Computed values

amorphous InGaZnO4, Ga atom (bonded to 6 O; 3.79 Å from the defect) at interstitial H (charge +1; as a hydroxyl; nearest metals Zn at 2.3 Å, In at 2.5 Å, Zn at 2.6 Å, Ga at 2.6 Å and Zn at 2.8 Å) by LAK on r2SCAN geometries (remark: such values missed their lab check; a learned potential made the glass) → C_Q (e²qQ/h) of ⁷¹Ga 11.1 MHz